Calculated properties

HSE06 run on MgCd₂GeTe₄ in #82 finished: theoretical minimum direct band gap = 2.09 eV
HSE06 run on Tl4CaTe3 in I4/mcm finished: theoretical minimum direct band gap = 0.97 eV, theoretical band gap with SOC = 0.22 eV